Calculated properties

rhombohedral PbBaS$_{2}$ (R-3m)
functional: r²SCAN+rVV10
electron DOS mass: 0.36 m0
smallest principal value of the conduction-band effective mass tensor: 0.26 m0
heaviest principal electron mass: 0.84 m0
CB to CB+1 separation ΔE at the CBM k-point: 1.33 eV
density of states effective mass of holes m$_{dh}$: 1.30 m0
smallest principal effective mass of holes: 0.59 m0

ZnHfN2 (P3m1)
functional: DFT-r2SCAN
electron DOS mass: 7.40 m0
smallest principal value of the conduction-band effective mass tensor: 0.75 m0
heaviest principal electron mass: 4.33 m0
CB to CB+1 separation ΔE at the CBM k-point: 2.08 eV
density of states effective mass of holes m$_{dh}$: 1.19 m0
smallest principal effective mass of holes: 0.44 m0

mercury indium sulfide thiospinel
functional: r²SCAN+rVV10
electron DOS mass: 0.10 m0
smallest principal value of the conduction-band effective mass tensor: 0.10 m0
heaviest principal electron mass: 0.10 m0
CB to CB+1 separation ΔE at the CBM k-point: 0.77 eV
density of states effective mass of holes m$_{dh}$: 7.08 m0
smallest principal effective mass of holes: 1.12 m0

cubic SnBa$_{2}$GeO$_{6}$ (Fm-3m)
functional: DFT-r2SCAN
electron DOS mass: 0.15 m0
smallest principal value of the conduction-band effective mass tensor: 0.16 m0
heaviest principal electron mass: 0.16 m0
CB to CB+1 separation ΔE at the CBM k-point: 4.92 eV
density of states effective mass of holes m$_{dh}$: 6.33 m0
smallest principal effective mass of holes: 1.88 m0